Simulation summary

When In2S2Te (I41md) (carriers: electrons) is calculated with PBEsol, with HSE06's band energies, the acoustic phonons' share of the electrons' resistance, to the nearest 5% is 5 % and the electrons' density-of-states mass on HSE06's bands is 0.28 mₑ.